Calculated properties

We ran HSEsol on a CsAsH(010) slab (C2/m, #12) (film thickness 8.5 Å) and found that its electron affinity is 2.32 eV.